First-principles data

With DFT-r2SCAN, we obtain for a neutral Te vacancy (site 1 of 5) in Zn6SeTe5 (Pm) (24-atom cell) an average outward movement of the atoms coordinating the defect site of -0.269 angstrom and a maximum atomic displacement in the host lattice of 1.026 angstrom.

With DFT-r2SCAN, we obtain for Zn replacing Pd (ZnPd) (4-fold site) in Al₂Pd₃Y (P6₃/mmc) (1 in 24) a mean density of states in a window of roughly ±0.4 eV centred on EF of 0.403 states/eV per atom.

Calculations on Sn₂BaO₃(110) (C2/c) (15.0 Å film) with HISS+SOC (remark: doubtful: it includes the strain energy of another functional's geometry) yield a surface formation energy of 0.44 J m-2.

With N12, we obtain for LiSbS (P2₁/m) an enthalpy of formation of -0.66 eV per atom.

Calculations on an ultrathin sheet of TiSe₂ (R-3m) (3 layers) with rVV10 yield a cleavage energy of 0.41 J m-2.

Calculations on the (11-20) surface of CdZn3Se2Te2 (R3m) (6.3 Å film) with DFT-r2SCAN yield an IP of 5.69 eV.

Calculations on Ge replacing Si (GeSi) in PtY₂Si₃ (P6/mmm) (1 in 12) with DFT-PBEsol yield a mean density of states in a window of roughly ±0.4 eV centred on EF of 0.333 states/eV per atom.

With DFT-r2SCAN, we obtain for AlGaMgSe₂STe (P1) an elastic-constant Debye temperature TD of 254.7 K.